crystal, symmetry, system, functional, remark, result
amorphous In-Ga-Zn oxide (In:Ga:Zn = 2:3:1), -, "In atom (neighbours O at 2.09, 2.11, 2.16, 2.16 and 2.44 Å; nearest metal Ga at 3.24 Å; 2.3 Å from the defect) at an O vacancy with one H 3.4 Å away (charge 0; as H on metal; the missing O was bonded to 2 In and 2 Ga; the metals nearest to the vacant site are In at 2.2 Å, In at 2.3 Å, Zn at 2.4 Å, In at 2.7 Å and Ga at 3.2 Å)", HSE06 on r²SCAN geometries, not checked against measurements; a learned potential made the glass; this method's Ga and In couplings were 30 to 70% too small in two measured radicals; the isotropic part lacks core polarization; this form is never the stable one in HSE06, isotropic hyperfine interaction with the indium-115 nucleus 1524 MHz; weakest principal hyperfine coupling to the indium-115 nucleus 1499 MHz; intermediate-magnitude principal value of the ¹¹⁵In hyperfine tensor 1501 MHz; largest-magnitude principal value of the ¹¹⁵In hyperfine tensor 1572 MHz
aluminum nitride, -, "Sc(Al)–Vac(N) center, charge +2, spin 1/2, about Cs symmetry, nucleus: N with 4 Al at 1.84 to 1.92 Å, 3.65 Å from the atom with the most spin, mean of 2 alike", r²SCAN on HSE06 geometries, in a test radical the isotropic part was over 25% off the all-electron value, isotropic ¹⁴N hfcc 8.20 MHz; ¹⁴N anisotropic hyperfine constant b (A∥ = a + 2b) 2.25 MHz
amorphous indium gallium oxide with an atomic In:Ga ratio of 1:2, -, "O atom (bonded to 3 Ga; 2.37 Å from the defect) at an O vacancy (charge 0; the missing O was bonded to 3 Ga; nearest metals Ga at 1.4 Å, Ga at 1.6 Å, Ga at 2.3 Å, In at 3.2 Å and In at 3.7 Å)", LAK on r²SCAN geometries, such values missed their lab check; a learned potential made the glass; includes a lasting rearrangement of the glass, ¹⁷O quadrupole coupling C_Q (eQV_zz/h) 5.12 MHz
"Mo(110)-(2×1)-O, 0.5 ML O in threefold hollow sites", -, "one impact of a neutral 25 eV Kr atom, incident along the normal, on a line that passes 0.97 Å from Mo 0.1 Å below the top and 1.70 Å from Mo at the top, slab at 0 K, depths below the host's highest atom, negative above it", r²SCAN molecular dynamics, "one trajectory, not a mean", projectile kinetic energy Ek at time 1.3 fs 25.05 eV; projectile kinetic energy Ek at time 9.8 fs 25.03 eV; projectile kinetic energy Ek at time 18.4 fs 24.79 eV; projectile kinetic energy Ek at time 27.1 fs 23.54 eV; projectile kinetic energy Ek at time 36.3 fs 16.57 eV; projectile kinetic energy Ek at time 40.7 fs 10.11 eV
"wurtzite Zn₀.₆₇Mg₀.₃₃O doped with Ga (4.17% of cation sites), charge-compensated by cation vacancies (2.08% of cation sites)", -, "no applied stress, one SQS realization with cell contents Zn₂₉Mg₁₆Ga₂O₄₈, uniformly poled (one domain)", r²SCAN+rVV10, this method missed its lab check, "piezoelectric tensor component d33 17.4 pm/V; piezoelectric tensor component d31 -7.8 pm/V; piezoelectric tensor component d15 -11.1 pm/V; substrate-clamped piezoelectric response d33,f along c 8.50 pm/V"
gas-phase reaction Ti(tBu)(OMe)3 → Ti(OMe)3 + tBu, -, -, a collision-limit estimate on ωB97M(2)//PBE0-D3(BJ), not checked against measurements, "log10 k∞ (s⁻¹), upper bound, 200 °C -2.4; log10 k∞ (s⁻¹), upper bound, 300 °C 1.7; log10 k∞ (s⁻¹), upper bound, 400 °C 4.5"
the gas-phase abstraction Zn(CH3)2 + O → Zn(CH2)(CH3) + OH, -, -, r²SCAN-D4//ωB97X-D3(BJ), the same calculation in ωB97M-V missed its lab check on activation energies; the saddle lies below the separated products, 298 K activation enthalpy for the triplet channel measured from the separated-reactant asymptote -101.8 kJ mol⁻¹
gallium(III) nitride, -, "B(Ga)–Fe(Ga) center, charge -1, spin 2, about C1 symmetry, nucleus: Ga with 4 N at 1.90 to 2.01 Å, 3.09 Å from the atom with the most spin", PBEsol on HSE06 geometries, the isotropic part lacks core polarization, isotropic hf interaction constant a of ⁶⁹Ga 10.6 MHz; Ga-69 dipolar hyperfine constant A_dip (A∥ = A_iso + 2A_dip) 0.60 MHz
"SiOCN glass (H atomic fraction 11%, model stoichiometry Si₄₀O₄₀N₁₈C₁₀H₁₄)", -, "reaction Si-C + H2S → Si-SH + H-C of one molecule with one Si-C bond, at one 1.88 Å bond picked as typical, with the attacked Si bonded to 2 O, 1 N and 1 C, and the leaving C to 2 H and 2 Si at angles of 106°, 106° and 129° to the bond, before the molecule comes", r²SCAN+rVV10, the glass is a bond-switching model, net charge on the attacked Si by Bader partitioning 3.11 e; leaving C Bader charge -1.49 e
"thermal ALD of CoSi2 on Co/Si-terminated CoSi2(110) from Co(iPr-amd)2, then SiCl4, then H2", -, "doses: 10 Pa for 2 s then 100 Pa for 10 s then 100 Pa for 10 s, with 5 s purges, iPr-amd: N,N'-diisopropylacetamidinate", a mean-field microkinetic model on RPBE//rev-vdW-DF2 (worse than guessing on published processes), "this model missed its lab check; the precursor already loosens a ligand as it lands; the model has no sink for the precursor's carbon, so any that stays limits growth; some by-products' volatility is assumed; the precursor may be bound too weakly, as this method favours another spin; no growth of CoSi2; that may be false, as this functional puts deposition too far uphill", net growth per cycle (GPC) of Co at 400 °C 0.00 atoms/nm²; net growth per cycle (GPC) of Si at 400 °C 0.00 atoms/nm²
gallium(III) phosphide, -, "Ga(P) defect, energetically preferred configuration in each charge state", r2SCAN, not checked against measurements, "minimum eigenvalue of the elastic dipole tensor P(q = -1), electron chemical potential at the VBM (positive for a defect that expands the host) -0.3 eV; intermediate principal component of the defect elastic dipole in charge state -1, Fermi energy at the valence-band maximum, positive for a defect that expands the host 6.3 eV; highest elastic dipole principal value for the defect with charge -1, Fermi level at the top of the valence band (expansion positive) 6.3 eV"
pristine (110) surface of rutile SnO₂, -, "ordered monolayer of the carboxylic acid C13H23F3O2 (R-COOH → RCOO* + H*, R = 12,12,12-trifluorododecyl, H* on a surface anion)", r²SCAN+rVV10 on rev-vdW-DF2 geometries, "not checked against measurements; sensitive to the slab's thickness; a small difference, which magnifies errors; at one density or more, not every molecule is bonded to the surface; at one density or more, protons moved, so the layer isn't quite the equation's product", differential reaction energy per molecule from 3.11 to 4.66 molecules/nm² (negative = favorable) -1.9 eV
bixbyite In2O3, Ia-3, "Ga on In's site next to a vacancy of In, on the In site with 6 O neighbours at a mean 2.19 Å and the In site with 6 O neighbours at a mean 2.19 Å, net spin 3 μB at charge +2 and 2 μB at charge +1", HISS, "the same atoms are lower as another defect; from an extrapolated curve; such barriers missed their lab check, and real ones can be far lower", "electron capture barrier Eb (classical, CCD, initial charge state q = +2) 0.28 eV"
Al(N(CH₃)₂)3(g) + NH₂(g) → Al(CH₃NCH₂)(N(CH₃)₂)2(g) + NH₃(g), -, -, transition-state theory with Eckart tunneling on ωB97M-V//ωB97X-D3(BJ), "in ωB97M-V at 300 °C it's limited by collisions, so only an upper bound; overstated, as the saddle lies below the reactants", log10 of the fraction of collisions leading to reaction at 100 °C (high-pressure limit) 0.0; log10 of the fraction of collisions leading to reaction at 200 °C (high-pressure limit) 0.0; log10 of the fraction of collisions leading to reaction at 300 °C (high-pressure limit) 0.0; log10 of the fraction of collisions leading to reaction at 400 °C (high-pressure limit) 0.0
bulk AgCl, Fm-3m, "etch reaction AgCl(s) + H(Me2amd)(g) → Ag(Me2amd)(g) + HCl(g) (Me2amd = N,N'-dimethylacetamidinate)", rev-vdW-DF2//r²SCAN+rVV10, only r2SCAN+rVV10 has a lab check's verdict, overall reaction energy per removed atom 3.05 eV
hexagonal lanthana, #164, "Si(La)–Si(La) center, charge 0, atom: O with 1 Si at 1.64 Å and 3 La at 2.51 to 3.27 Å, 1.6 Å from the defect", HSE06 ΔSCF on r²SCAN geometries, such values missed their lab check, O 1s BE shift referenced to the same crystallographic site in the pristine host 0.79 eV; O 1s XPS chemical shift vs. the mean of all oxygen sites in the defect-free crystal 0.92 eV
"hydroxylated m-HfO₂(1̄11) surface with terminal OH, bridging OH and H₂O coverages of 2.3, 2.3 and 2.3 nm⁻²", -, "N atom (in C6H19HfN3; bonded to 2 C and Hf) of reacted Hf(NMe2)4 (split into C6H19HfN3 (with H from the slab, on Hf and O) and C2H7N (with H from the slab, with no bond to the surface)), 0.76 nm⁻² coverage", PBEsol ΔSCF on r²SCAN+rVV10 geometries, "its lab check passed, but had no case like this; other products may be lower", "N 1s core ionization energy (relative to the vacuum level of the surface with no adsorbate, calibrated using one experimental peak) 402.56 eV"
the reaction SiI3OC(CH3)(CHC(CH3)(O))* → acac* + SiI3* on Ni/Si-terminated NiSi(010) (axes b < a < c), -, acac: acetylacetonate, optB88-vdW//rev-vdW-DF2, "not checked against measurements; a lower, chelated state may have been missed; an adsorbate has partly split", ΔE of reaction with adsorbates at infinite separation -1.52 eV
4H-silicon carbide, -, "Ga(Si)–S(C) center, 4H polytype, charge +1, on the Si site with 4 C at 1.89 to 1.90 Å and the C site with 4 Si at 1.89 Å, atom: Ga with 3 C at 1.94 to 1.95 Å and 1 S at 2.27 Å, part of the defect", PBEsol ΔSCF on r²SCAN geometries, "such values missed their lab check, which had only other elements", Ga 2p XPS chemical shift vs. Ga on the Si site (q = -1) 1.35 eV
nitrogen interstitial close to the SiO₂/Si₃N₄ interface, -, "5.9 Å from interface 1 in a-Si₃N₄, bonded to 3 Si for q = +1 and to 3 Si for q = -1", r2SCAN, one site in one model; the glass itself may hold the carrier; the defect moves or rebonds away from this site; the same calculation in HSE06 missed its lab check, "E(+1/0) − EV, with EV of amorphous Si₃N₄ 0.02 eV"
hexagonal tantalum mononitride, #187, "WC structure, under uniaxial tensile stress along [21̄1̄3]", r2SCAN, past the first instability in r2SCAN, shortest Ta–N bond length at peak stress among bonds present in the unstrained crystal 2.17 Å; d_max(Ta–N) at peak stress over pairs that are neighbors at zero strain 2.57 Å
gas-phase dissociative electron attachment e⁻ + La(OH)(OiPr)2 → La(OiPr)2⁻ + OH, -, -, B2GP-PLYP-D3(BJ)//ωB97X-D3(BJ), not checked against measurements, thermodynamic energy threshold E_thr at 0 K 4.42 eV
siloxane-bridged bare (0001) termination of α-quartz SiO₂, -, "surface O atom (bonded to 2 Si, and to Hf of the adsorbate; level with the adsorbate-free surface's top heavy atom; one of 2 alike) beside the adsorbed product of the step HfCl4 → HfCl3* + Cl*, 0.70 nm⁻² coverage", HSE06 ΔSCF on r²SCAN+rVV10 geometries, "its lab check passed, but had no case like this; the product may have lower forms", "O 1s core ionization energy (relative to the vacuum level of the surface with no adsorbate, calibrated using one experimental peak) 538.99 eV; O 1s core-level shift with respect to the substrate line 0.69 eV"
gaseous SbCl2(OtBu), -, name: (tert-butoxo)dichloroantimony, ωB97X-D3(BJ), -, stockholder (Hirshfeld) charge on Sb 0.54 e; Hirshfeld partial charge on each chlorine atom -0.19 e; OtBu Hirshfeld charge -0.17 e
supported Re_5 cluster on hydroxylated α-Al₂O₃(0001) at a bridging-OH density of 15.3 nm⁻², -, "most stable structure located, not reacted with the substrate", r²SCAN+rVV10, this method missed its lab check; rests on an intact structure that is metastable against reacting with the surface, "energy gain per atom on clustering of isolated adatoms (positive if clustering is favourable) 3.32 eV; ΔE for detaching one adatom to infinite separation on the surface 4.89 eV; E/atom above the bulk metal 3.86 eV; per-atom atomization energy of the supported cluster, to free atoms and the bare surface 4.10 eV; ΔE of fission into supported clusters of size 3 and 2 6.11 eV"
α-AlF₃(011̄2) at its fivefold-coordinated site, -, "reaction Al* + 3 F* + Htfac(g) → Al vacancy + AlF2(tfac)(g) + HF(g) (tfac = trifluoroacetylacetonate) at a top Al atom (originally bonded to 5 F), 1.92 nm² surface cell", HSE06-D3(BJ)//r²SCAN+rVV10, r2SCAN+rVV10 missed its lab check on which materials etch, overall reaction energy per removed atom 4.20 eV
a-Si₃N₄ with NH₂ and NH surface densities of 4.3 and 4.3 nm⁻², -, "band of the antisymmetric N-H stretch of NH2 bonded to Si (the lower in wavenumber of 2 such; one mode per cell) at the reacting site before the step N-H* + Hf(NMe2)4 → N-Hf(NMe2)3* + HNMe2, cell area 1.2 nm²", r²SCAN+rVV10, "not checked against measurements; one small patch, and a learned potential made the glass", IIR per cell (E ⊥ surface) 2.5 km/mol
amorphous In-Zn oxide (In:Zn = 5:1), -, "In atom (bonded to 5 O; 2.69 Å from the defect) at an O vacancy (charge +2; the missing O was bonded to 4 In; nearest metals In at 2.3 Å, In at 2.7 Å, In at 2.7 Å, In at 2.8 Å and In at 3.4 Å)", HSE06 on r²SCAN geometries, "such values missed their lab check, which had only other elements; a learned potential made the glass", ¹¹⁵In NMR quadrupolar coupling parameter C_Q 258 MHz
an O vacancy near the interface of HfO2 on Ga-terminated GaAs(001), -, "5.7 Å into the amorphous HfO2 from interface 2, the lower cation-terminated (001) face of GaAs against HfO2, at a site bonded to 3 Hf, Fermi level at the VBM of GaAs, against O2 molecules", HSE06, one site in one model; not checked against measurements, formation energy of the 0 charge state 6.59 eV
aqueous-phase [Y(NO₃)(OH)(H₂O)₅]+, -, "distorted dodecahedral, singlet, ligand bound by 2 O; ligand, in any protonation state: nitrate", B3LYP-D4/C-PCM with no outer waters, -, d_min(Y–O_ligand) 2.506 Å; longest Y–O bond to the ligand 2.574 Å; yttrium–hydroxide bond length 2.139 Å; shortest Y–OH2 bond length 2.414 Å; longest Y–O(H2O) bond 2.431 Å
single Ru atom adsorbed on the Pt(111) surface at 1/4 ML C coverage, -, -, r²SCAN+rVV10, the program warned about an electronic state; the added element's arrangement is assumed, "distance to the closest C atom at the energetically most favorable site 1.93 Å; height above the topmost atom of the clean surface at the most stable adsorption site 1.27 Å; q_Bader at the most stable adsorption site 0.73 e; abs(ms) of the adatom from Hirshfeld partitioning, lowest-energy adsorption site 0.00 μ_B"
tetragonal zirconium orthosilicate, #141, "La(Zr)–Hᵢ center, charge +2, spin 1, about C1 symmetry, nucleus: O with 1 Si at 1.60 Å, 1 Zr at 2.17 Å and 1 La at 2.41 Å, 2.33 Å from the atom with the most spin", HSE06, the defect's images may have set the spin's place, principal component of A(¹⁷O) with the smallest absolute value 9.96 MHz; ¹⁷O HFC principal value Aii (second largest in magnitude) 10.2 MHz; ¹⁷O principal hyperfine coupling constant (largest in magnitude) -37.8 MHz; core-polarisation term of the isotropic ¹⁷O HFCC 13.5 MHz